Simulation summary

Compound	Symmetry	Case	Method	Calculated largest energy gap near the Fermi level [eV]	Calculated gap between the highest occupied and lowest unoccupied levels [eV]
RbK2TlCl4	P2/m, #10	Br substituting for Cl (next to 3 K, 1 Rb and 2 Tl), on 1 of 16 sublattice sites	HSE06	5.074	5.074
Ba2GaNbO6	P4/mmm, #123	neutral O vacancy (next to 2 Ga), 30-site supercell	r2SCAN	1.828	0.000